Simulation summary

Calculations on the Ga1 Ir2 (101) surface in P4/mmm with r2SCAN yield an electron work function of 4.90 eV.

Calculations on the Al1 B30 Nb13 V1 (0001) surface in P6̄m2 with r2SCAN yield an electron work function of 3.98 eV.

With r2SCAN, we obtain for the (10-1) surface of La2Ta2C3 in C2/m an electron work function of 3.53 eV.

With r2SCAN+rVV10, we obtain for the ordered Ta₀.₇₅Nb₀.₂₅ (331) surface in Fm3̄m an electron work function of 4.38 eV.

Calculations on the ordered NiGe₀.₅Si₀.₅ (001) surface in P2₁/m (no spin) with r2SCAN yield an electron work function of 4.53 eV.

With r2SCAN, we obtain for the Pd4 Ti1 Zn3 (001) surface in P2₁/m an electron work function of 4.70 eV.

Calculations on the (100) surface of Mn5Co6Si in Immm with r2SCAN yield an electron work function of 4.47 eV.

Calculations on the (001) surface of ZrSnSe in P4/nmm with r2SCAN yield an electron work function of 4.64 eV.

With r2SCAN, we obtain for the Hf1 Na1 Pd6 (101) surface in P4/mmm an electron work function of 4.00 eV.

With r2SCAN, we obtain for the Ge2 Mn1 Zr2 (310) surface in P4/mbm an electron work function of 3.94 eV.

With r2SCAN, we obtain for the Ni1 Pt3 Si4 (210) surface in P2₁/m (no spin) an electron work function of 5.21 eV.

With r2SCAN+rVV10, we obtain for the Ca1 Ga4 La3 (001) surface in Pmmn an electron work function of 2.84 eV.

Calculations on the (111) surface of Ta6FeIr in Pm-3 with r2SCAN yield an electron work function of 3.92 eV.

With r2SCAN, we obtain for the Ge5 Ir2 (201̄) surface in C2/c an electron work function of 4.58 eV.

Calculations on the (100) surface of Co3Sn7 in Im-3m (no spin) with r2SCAN yield an electron work function of 4.46 eV.

With r2SCAN, we obtain for the Ag1 Al2 C1 Ga1 (011̄8) surface in R3̄m an electron work function of 3.93 eV.